First-principles data

## HgKSe, (001)-cut slab, thickness ≈ 7 Å, indices referred to the ordered cell
optB88-vdW results
electron affinity: 2.30 eV

## AuBiF₆ (Immm)
DFT-r2SCAN results
calculated band gap: 0.00 eV